DFT results

## monoclinic Ba4Te3F2 in No. 12
r²SCAN+rVV10 results
nearest neighbours (Ba–F): 2.65 Å
nearest neighbours (Ba–Te): 3.35 Å

## tetragonal Rb2AgCuCl6 in No. 139
r²SCAN+rVV10 results
nearest neighbours (Cu–Cl): 2.28 Å
nearest neighbours (Ag–Cl): 2.43 Å
nearest neighbours (Rb–Cl): 3.47 Å

## Ag3VF8 in C222
r2SCAN meta-GGA results
nearest neighbours (V–F): 1.80 Å
nearest neighbours (Ag–F): 2.10 Å

## PbHgTi2O6 in C2/c
r2SCAN meta-GGA results
nearest neighbours (Ti–O): 1.79 Å
nearest neighbours (Hg–O): 2.02 Å
nearest neighbours (Pb–O): 2.38 Å

## Sr3Ga2Al in P21/c
r2SCAN meta-GGA results
nearest neighbours (Ga–Al): 2.56 Å
nearest neighbours (Ga–Ga): 2.64 Å
nearest neighbours (Sr–Ga): 3.18 Å

## tetragonal Mg2PdAgAu4 in No. 123
r2SCAN meta-GGA results
nearest neighbours (Mg–Au): 2.86 Å
nearest neighbours (Pd–Au): 2.86 Å
nearest neighbours (Mg–Ag): 2.88 Å

## tetragonal CaCoZnGa2 in No. 123
r2SCAN meta-GGA results
nearest neighbours (Co–Ga): 2.26 Å
nearest neighbours (Co–Zn): 2.31 Å
nearest neighbours (Ca–Zn): 3.19 Å

## trigonal Ta10Ga6N in No. 162
r2SCAN meta-GGA results
nearest neighbours (Ta–N): 2.22 Å
nearest neighbours (Ta–Ta): 2.62 Å
nearest neighbours (Ta–Ga): 2.67 Å

## trigonal Fr3Lu(PO4)2 in No. 164
r2SCAN meta-GGA results
nearest neighbours (P–O): 1.53 Å
nearest neighbours (Lu–O): 2.22 Å
nearest neighbours (Fr–O): 3.11 Å

## triclinic C11H15NO3 in No. 2
r²SCAN+rVV10 results
nearest neighbours (H–O): 0.97 Å
nearest neighbours (H–N): 1.03 Å
nearest neighbours (C–H): 1.08 Å
nearest neighbours (C–O): 1.22 Å
nearest neighbours (C–N): 1.35 Å

## cubic Ra2BiIrO6 in No. 225
r2SCAN meta-GGA results
nearest neighbours (Ir–O): 1.98 Å
nearest neighbours (Bi–O): 2.31 Å
nearest neighbours (Ra–O): 3.04 Å

## monoclinic RbLiSnS2 in No. 12
r²SCAN+rVV10 results
nearest neighbours (Li–S): 2.37 Å
nearest neighbours (Sn–S): 2.52 Å
nearest neighbours (Rb–S): 3.31 Å

## monoclinic ZrGeCl6 in No. 12
r²SCAN+rVV10 results
nearest neighbours (Zr–Cl): 2.46 Å
nearest neighbours (Ge–Cl): 2.63 Å

## Rb3CuGe4 in Pmmn
r2SCAN meta-GGA results
nearest neighbours (Cu–Ge): 2.47 Å
nearest neighbours (Rb–Cu): 3.43 Å

## hexagonal Rb5NaBi2 in No. 194
r²SCAN+rVV10 results
nearest neighbours (Na–Bi): 2.95 Å
nearest neighbours (Rb–Na): 3.72 Å
nearest neighbours (Rb–Bi): 3.73 Å

## monoclinic MnSn2Te4 in No. 12
r²SCAN+rVV10 results
nearest neighbours (Mn–Te): 2.80 Å
nearest neighbours (Sn–Te): 2.95 Å